Simulation summary

Calculations on YHS (P-6m2) (temperature: 300, bands: hse06, carriers: holes, doping: 19) with strained cells' levels (r²SCAN, without spin-orbit coupling) yield a DP constant for holes of 1.3 eV. Calculations on InGeSbO₆ (P4₂nm, No. 102) (temperature: 300, bands: hse06, carriers: holes, doping: 19) with strained cells' levels (r²SCAN, without spin-orbit coupling) yield a DP constant for holes of 1.0 eV. With strained cells' levels (r²SCAN, without spin-orbit coupling), we obtain for Ga₂Al₄O₉ (C2/c, No. 15) (temperature: 300, bands: hse06, carriers: holes, doping: 19) a DP constant for holes of 1.5 eV. Calculations on Be₂PdS₃ (P4₂/mmc, No. 131) (temperature: 300, bands: hse06, carriers: holes, doping: 19) with strained cells' levels (r²SCAN, without spin-orbit coupling) yield a DP constant for holes of 1.0 eV. Calculations on Tm2O2S (P-3m1) with r2SCAN yield a DP constant for holes of 4.3 eV. Calculations on BeO (Pbca) (temperature: 300, bands: hse06, carriers: holes, doping: 19) with strained cells' levels (r²SCAN, without spin-orbit coupling) yield a DP constant for holes of 2.7 eV. With strained cells' levels (r²SCAN, without spin-orbit coupling), we obtain for La₃InAl₂H₁₈ (P-3, No. 147) (temperature: 300, bands: hse06, carriers: holes, doping: 19) a DP constant for holes of 1.0 eV.